crystal; system; method; remark; hole conductivity effective mass (directional harmonic mean) [m₀]
rosiaite-type CaSb₂O₆; -4.5% biaxial strain in the (0001) plane, other dimensions held; mBJ; doubtful; 4.481